| compound | symmetry | functional | result |
|---|---|---|---|
| CaLaNiCu | Amm2 | r2SCAN | resistivity times mean free path along worst axis 23.9 ×10⁻¹⁶ Ω m² |
| LaMgAg2In2 | P-3m1 | r2SCAN | resistivity times mean free path along worst axis 15.9 ×10⁻¹⁶ Ω m² |
| Y7Ir2Bi2 | Imm2 | r2SCAN | resistivity times mean free path along worst axis 84.5 ×10⁻¹⁶ Ω m²; spin polarisation of current 14 % |
| Er2Al3Ge4 | Cmce | r2SCAN | resistivity times mean free path along worst axis 71.3 ×10⁻¹⁶ Ω m² |
| MgRhIn2 | Cmcm | r2SCAN | resistivity times mean free path along worst axis 28.0 ×10⁻¹⁶ Ω m² |
| Rb3Y2ZrS6 | C2/m | r2SCAN+rVV10 | resistivity times mean free path along worst axis 88.4 ×10⁻¹⁶ Ω m² |
| Ru5Al4Ge | P4/mmm | r2SCAN | resistivity times mean free path along worst axis 9.73 ×10⁻¹⁶ Ω m² |
| Mo9NiSi6 | I-42m | r2SCAN | resistivity times mean free path along worst axis 31.0 ×10⁻¹⁶ Ω m² |
| Ca3Mg2Zn | Cmcm | r2SCAN | resistivity times mean free path along worst axis 26.4 ×10⁻¹⁶ Ω m²; spin polarisation of current 5 % |
| Pt4Cu3Zn | I4/mmm | r2SCAN | resistivity times mean free path along worst axis 14.1 ×10⁻¹⁶ Ω m² |
| Mo2Ni6Cu | P42/mnm | r2SCAN | resistivity times mean free path along worst axis 32.4 ×10⁻¹⁶ Ω m² |
| Sr8GaAl2 | C2/m | r2SCAN | resistivity times mean free path along worst axis 180 ×10⁻¹⁶ Ω m²; spin polarisation of current 94 % |
| Ti2CdC | P63/mmc | r2SCAN | resistivity times mean free path along worst axis 68.4 ×10⁻¹⁶ Ω m² |
| Rh2PtZn3 | P4/mmm | r2SCAN | resistivity times mean free path along worst axis 14.2 ×10⁻¹⁶ Ω m² |
| ordered CaGa0.25Al0.75 | Pmm2 | r2SCAN | resistivity times mean free path along worst axis 46.1 ×10⁻¹⁶ Ω m² |
| Ca4Ag3Ga | Pmm2 | r2SCAN | resistivity times mean free path along worst axis 27.3 ×10⁻¹⁶ Ω m² |
| Ca2AuTe | Cmcm | r2SCAN+rVV10 | resistivity times mean free path along worst axis 176 ×10⁻¹⁶ Ω m² |
| Sc2Zr4Sn3N3 | C2/c | r2SCAN | resistivity times mean free path along worst axis 27.0 ×10⁻¹⁶ Ω m² |
| Lu2Pd2Pb | P4/mbm | r2SCAN | resistivity times mean free path along worst axis 18.3 ×10⁻¹⁶ Ω m² |
| Y2Sc3Si4 | Pnma | r2SCAN | resistivity times mean free path along worst axis 49.1 ×10⁻¹⁶ Ω m² |
| Ba2AuZn7 | P-4m2 | r2SCAN | resistivity times mean free path along worst axis 22.2 ×10⁻¹⁶ Ω m² |
| Y2Zn2Ge3 | Cmcm | r2SCAN | resistivity times mean free path along worst axis 62.0 ×10⁻¹⁶ Ω m² |
| Sc8As4Se3 | C2/m | r2SCAN | resistivity times mean free path along worst axis 28.5 ×10⁻¹⁶ Ω m² |
| La2Mg3Ag4 | Cmce | r2SCAN | resistivity times mean free path along worst axis 25.5 ×10⁻¹⁶ Ω m² |
| YRuRhB2 | I-4m2 | r2SCAN | resistivity times mean free path along worst axis 66.8 ×10⁻¹⁶ Ω m² |
| Ru2Zn2Ge | P4/mbm | r2SCAN | resistivity times mean free path along worst axis 35.5 ×10⁻¹⁶ Ω m² |
| Sr2RhPd3As4 | P-4m2 | r2SCAN | resistivity times mean free path along worst axis 83.2 ×10⁻¹⁶ Ω m² |
| BiIn4Te3 | I4/mmm | r2SCAN+rVV10 | resistivity times mean free path along worst axis 17.5 ×10⁻¹⁶ Ω m² |
| YSc3 | P63/mmc | r2SCAN | resistivity times mean free path along worst axis 33.0 ×10⁻¹⁶ Ω m²; spin polarisation of current 2 % |
| Ag3Sn4 | C2/m | r2SCAN | resistivity times mean free path along worst axis 14.4 ×10⁻¹⁶ Ω m² |
| Nb5Se8 | C2/m | r2SCAN | resistivity times mean free path along worst axis 94.4 ×10⁻¹⁶ Ω m²; spin polarisation of current 16 % |
| ScIr2O6 | P-31m | r2SCAN | resistivity times mean free path along worst axis 331 ×10⁻¹⁶ Ω m² |